First-principles data

At the r2SCAN molecular dynamics level, the recoil ejection of H from the surface of H-terminated Si(111) with an additional 1.7 H per nm² (single trajectory, topmost H bonded to 1 surface Si atom and given 3.591 eV of kinetic energy along the outward normal, 1.15 nm² supercell, T = 0 K) shows a kinetic energy of the hydrogen atom's motion normal to the surface at 2.18 fs into the trajectory of 2.47 eV, a kinetic energy of the hydrogen atom's motion normal to the surface at 5.09 fs into the trajectory of 1.08 eV, a kinetic energy of the hydrogen atom's motion normal to the surface at 9.58 fs into the trajectory of 0.47 eV and a kinetic energy of the hydrogen atom's motion normal to the surface at 14.97 fs into the trajectory of 0.26 eV.